| Compound | Symmetry | System | Theory | Remark | Result |
|---|---|---|---|---|---|
| tetragonal Sn<sub>4</sub>SbAs<sub>2</sub>(101) slab | I-42m, No. 121 | 10.5 Å thick film | HSE12s | - | electron work function 4.45 eV |
| monoclinic Al<sub>3</sub>Ga<sub>3</sub>In<sub>2</sub>N<sub>8</sub> | Cm, No. 8 | neutral missing N atom (site 4 of 8), supercell size: 32 atoms | r2SCAN+D4 | doubtful: the moment doesn't fit the electron count, so bands are partly filled on this k-mesh | total spin moment per cell 0.625 μ_B; maximum local spin moment 0.041 μ_B |
| Li5NBr2 | Immm | neutral N-on-Br antisite, 40-atom cell | hybrid DFT (HSE06) | - | calculated HOMO-LUMO gap 1.409 eV; total spin moment per cell 2 μ_B; maximum local spin moment 0.731 μ_B |
| triclinic La<sub>5</sub>NO<sub>2</sub>S<sub>4</sub> | P-1, No. 2 | Si-for-N substitution, 1-in-4 replacement | HISS | doubtful | calculated maximum bandgap in the neighbourhood of the Fermi energy 1.070 eV |